With r2SCAN meta-GGA, we obtain for Y3Mg2Zn (P4/mmm) an interband ε_2 at 0.5 eV of 56, an interband ε_2 at 0.75 eV of 29, an interband ε_2 at 1 eV of 23, an interband ε_2 at 1.25 eV of 27, an interband ε_2 at 1.5 eV of 23 and an interband ε_2 at 2 eV of 16.
With r2SCAN meta-GGA, we obtain for InO (I4/mmm) a modulus of the oxygen nuclear quadrupole coupling e²Qq/h of 0.200 MHz and a maximum oxygen nuclear quadrupole resonance (NQR) frequency of 0.060 MHz.